Calculated properties

CdHg3Mg2O6 (P1, No. 1) was studied in MACE-MPA-0 (machine-learned potential), where its polycrystalline transverse sound velocity equals 1.758 km s⁻¹ and its Debye temperature from elastic wave velocities equals 235.2 K.

The (11-20) facet of InAlTe2 (R3m, No. 160) (4.1-Å-thick slab) was studied in HSE06, where its theoretical band gap Eg equals 1.22 eV.

Within HSE12s, the (10-10) facet of WRu5 (P-62m, No. 189) (12.2-Å-thick slab) (remark: doubtful: it includes the strain energy of another functional's geometry) is found to have a γ_surf of 3.59 J m-2.

The (010) facet of Sr2Ag2Ge (C2/c, No. 15) (8.9-Å-thick slab) was studied in HSE06, where its electronic density of states near the Fermi level (within about 0.2 eV) equals 0.360 states/eV per atom.